{"compound": "AcMg2VN4", "space_group": "Pmn21, no. 31", "method": "r2SCAN shifted to the HSE06 gap", "n (E ∥ a, λ = 589 nm)": 2.57, "index of refraction for b-polarized light (589 nm)": 2.50, "c-axis refractive index at 589 nm": 2.51}